Simulation summary

Compound; Space group; Method; Remark; Energy of formation [eV/atom]; observed
BaSrGa4O8; P-31m; r2SCAN+D4; -; -2.5; -
Cl6K2Sn; P-3m1; DFT-PBEsol; -; -1.5; Cl6K2Sn (Fm-3m): formation enthalpy = -1518 kJ/mol (single crystal, 298 K)
ZnInAsSe; R3m; PET-OMAD-S (machine-learned potential); -; -0.4; -
Ag2CaSiTe4; I-42m; DFT-PBEsol; -; -0.4; -
GaSn2Ti6; P-62m; DFT-PBEsol; -; -0.4; -
CaIr2Zr; P4/mmm; SOGGA; -; -0.5; -
AlAs2Bi3Ga4; Imm2; DFT (LDA); -; -0.1; -
Ge4Si2W3; C2; DFT-PBEsol; -; -0.1; -
CoFe2NiPt2; P4mm; MS1; doubtful: it includes the strain energy of another functional's geometry; -0.2; -
Y2Se3; C2/m; DFT-r2SCAN; -; -2.2; -
CdPb2S3; Immm; mBEEF; doubtful: it includes the strain energy of another functional's geometry; -0.5; -
Mo3N4Ti; P-6m2; DFT-PBEsol; -; -0.9; -
VW; Fd-3m; RPA@r2SCAN; -; -0.1; -
NbVMo2; F-43m; RPA@r2SCAN; -; -0.1; -
CoAgTe4; P2/m; BLYP; -; 0.0; -
In3GaAl2P6; P3m1; PET-MAD-S 1.6+D3(BJ) (machine-learned potential); -; -0.5; -
CCuLa2Ru; P4/mmm; optB88-vdW; doubtful: it includes the strain energy of another functional's geometry; -0.3; -
AlVO4; Cmcm; DFT (LDA); doubtful: it includes the strain energy of another functional's geometry; -3.0; -
AlGa4LuP6; P3m1; PET-OMat-S (machine-learned potential); -; -0.5; -
Pb4S2Se3Sn2Te; C2; DFT-r2SCAN; -; -0.5; -
FeRh10Ru; C2/m; vdW-DF2; not the ground state; 0.0; -
Au2V3; I4/mmm; DFT-HSE06; -; -0.1; -
Ag3AuPd6Sn2; Cm; DFT-PBEsol; -; -0.3; -
AlB3P2Sb2; Cmm2; DFT-HSE06; -; 0.1; -